First-principles data

When an isolated sheet of ordered GeSe₀.₂₅S₁.₇₅ (in the Sn₄SeS₇ lattice) is calculated with PBE (remark: doubtful), the ionization potential (IP) is 6.54 eV.
When Ir₃Co₇ (P3m1) (+1% (0001) biaxial strain) is calculated with PBEsol, the a is 2.626 Å, the unit-cell edge length c is 20.02 Å, the density is 13.74 g/cm3, the mean NN distance is 2.477 Å, the minimum first-shell distance around Co is 2.421 Å and the longest center-to-vertex distance in the Co coordination polyhedron is 2.626 Å.
We ran PBEsol on LiPtAuGa (F-43m) (remark: without LO-TO splitting) and found that its highest phonon wavenumber at q = 0 (without LO–TO splitting) is 359 cm^-1.
We ran PBE on YNbCS (R3m) (at p = 1.5 GPa) and found that its average DOS within approximately ±0.2 eV of the Fermi level is 0.273 states/eV per atom and its mean carrier speed at the Fermi energy is 3.199 10⁵ m/s.
When Nb₂WVO₈ (C2/m) (+0.8% (100) biaxial strain) is calculated with revPBE (remark: not the ground state), the net magnetization is 0.20 Bohr magnetons per atom.
We ran PBEsol on Y₂Sc₂InN₅ (I4mm) (-2% (001) biaxial strain) and found that its a is 3.244 Å, its unit-cell edge length c is 23.88 Å, its density is 5.982 g/cm3, its mean NN distance is 2.234 Å, its minimum first-shell distance around N is 2.141 Å and its longest center-to-vertex distance in the N coordination polyhedron is 2.742 Å.
We ran PBEsol on LiBiCr₄O₈ (I4̄m2) (under uniaxial strain of +3.6% in the [100] direction) and found that its highest spin moment of any atom is 2.693 μ_B, its strain energy is 4.242 meV per atom and its uniaxial stress (tension positive) is 3.468 GPa.
We ran MACE-MPA-0 (machine-learned potential) on Ti₅CN₄ (C2/m) (-3% (001) biaxial strain) and found that its strain energy is 35.17 meV per atom and its average in-plane stress (tensile positive) is -20.72 GPa.